Simulation summary

We ran r2SCAN meta-GGA on Fe2RhCo (space group Cmmm) and found that its density of states N(E) averaged over approximately EF ± 0.2 eV is 0.653 states/eV per atom, its degree of spin polarisation around EF is -60.76 % and its largest atomic spin magnetic moment is 3.185 μ_B. We ran PBE+U on Co2OTe (space group P21/m) and found that its total magnetic moment per atom is 0.0 Bohr magnetons per atom.